First-principles data

PBEsol gives Mn3PtN (R-3m, No. 166) ((10-10) biaxial strain, ε = +1%) a DOS near E_F (about ±0.4 eV) of 1.189 states/eV per atom, a maximum local spin moment of 2.284 μB, a strain energy of 1.962 meV atom⁻¹ and a mean in-plane stress σ_∥ (positive = tensile) of 2.850 GPa.
r2SCAN gives hexagonal Ge2Sb2Te5 (P-3m1) (+1% uniaxial strain along [11-20]) a theoretical minimum direct band gap of 0.200 eV. As measured, unstrained Ge2Sb2Te5 (hexagonal, P-3m1) has an optical gap of 0.5 eV.
PBE predicts that Ag3CuAl8 (C222, No. 21) ((001) biaxial strain, ε = -0.8%) has a mean in-plane stress σ_∥ (positive = tensile) of -1.134 GPa.
PBEsol predicts that LiPt3 (Pm-3m, No. 221) has a mean atomic volume of 14 Å³ per atom.
HSE06@PBE predicts that MgSn5O6 (P4mm, No. 99) has a theoretical minimum direct band gap of 2.012 eV.
PBE gives ordered Sc0.25Ga0.25Al0.5N (P3m1, No. 156) ((0001) biaxial strain, ε = -0.75%) a theoretical minimum direct band gap of 3.070 eV.
PBEsol predicts that TaAsCl (R3m, No. 160) (at p = 0.5 GPa) has a DOS near E_F (about ±0.2 eV) of 0.462 states/eV per atom.
LDA gives HfTa2C3 (Immm, No. 71) a lowest zone-center optical phonon frequency (negative if imaginary) of 133.7 cm-1.
SevenNet-l3i5 (machine-learned potential) predicts that Li2NbSbO6 (R3) has a formation energy from the elements of -2.0 eV per atom.
WC gives Mg6ZnO7 (R-3m) a m_h* (harmonic average over directions) of 1.721 m₀.
revPBE gives CuInC2O6 (R-3, No. 148) (remark: doubtful) a m_h* (harmonic average over directions) of 4.877 m₀.
PBE predicts that MoWN2 (P3m1) has a mean atomic volume of 10 Å³ per atom.